crystal, space group, case, theory, remark, E_form [eV]
tetragonal PdFeCl₄, I-4, "neutral V_{Pd} defect, pure-element reservoirs, 24-atom supercell", r2SCAN meta-GGA, -, 0.15
Ba3SnS4, Pmm2, "neutral S-on-Sn antisite, 32-atom cell, from the pure elements", HSE06 hybrid DFT, -, 0.17
trigonal Li₂SrSe₂, P-3m1, "neutral Srᵢ defect, pure-element reservoirs, 30-atom supercell", HSE06 hybrid DFT, doubtful: it includes the strain energy of another functional's geometry, 3.17
tetragonal La₂Ni₃AuAs₄, P-4m2, "neutral Hᵢ defect, pure-element reservoirs, 30-atom supercell", DFT (PBEsol), -, 0.21
tetragonal CsRbLi₂Se₂, P4mm, "neutral V_{Se} defect (site 1 of 2), pure-element reservoirs, 48-atom supercell", BLYP+D3, doubtful: it includes the strain energy of another functional's geometry, 5.75
monoclinic MgMnBi₂S₄Br₂, C2/m, "neutral Br_{S} defect (3-fold site), pure-element reservoirs, 30-atom supercell", r2SCAN meta-GGA, not the ground state, 0.80
Engel's salt (KMgH₉C₂O₁₀), -, "neutral V_{H} defect (site 1 of 5), pure-element reservoirs, 46-atom supercell", DFT-LDA, doubtful: it includes the strain energy of another functional's geometry, 3.13
tetragonal Pd₂CuIn, P4/mmm, "neutral V_{Cu} defect, pure-element reservoirs, 32-atom supercell", r2SCAN+SOC, -, 0.85
Fe2Pd6Au, Fmmm, "neutral Pd vacancy (next to 2 Au, 2 Fe and 8 Pd), 27-atom cell, from the pure elements", PET-OMat-S (machine-learned potential), -, 1.38
tetragonal TiTa₂Mo₅, I4/mmm, "neutral V_{Mo} defect (next to 8 Mo), pure-element reservoirs, 32-atom supercell", PET-OMAD-S (machine-learned potential), -, 4.38
rhombohedral LaHCl₂, R3m, "neutral V_{Cl} defect (site 2 of 2), pure-element reservoirs, 28-atom supercell", rVV10, -, 4.46
tetragonal Pb₃S₂Se, P4/mmm, "neutral V_{Se} defect, pure-element reservoirs, 24-atom supercell", HSE06 hybrid DFT, doubtful: it includes the strain energy of another functional's geometry, 1.99
monoclinic Ti₃TaC, C2/m, "neutral V_{Ti} defect (13-fold site), pure-element reservoirs, 30-atom supercell", r2SCAN meta-GGA, -, 3.18
CaCo2SiGe, I4mm, "neutral Ca vacancy, 25-atom cell, from the pure elements", DFT (PBEsol), -, 3.51
hexagonal HfCoSn, P-62c, "neutral Hf_{Co} defect (10-fold site), pure-element reservoirs, 36-atom supercell", SevenNet-0 (machine-learned potential), -, 1.91
MoPd6Al, P4/mmm, "neutral Pd vacancy (next to 4 Al and 8 Pd), 32-atom cell, from the pure elements", r2SCAN meta-GGA, doubtful: it includes the strain energy of another functional's geometry, 1.56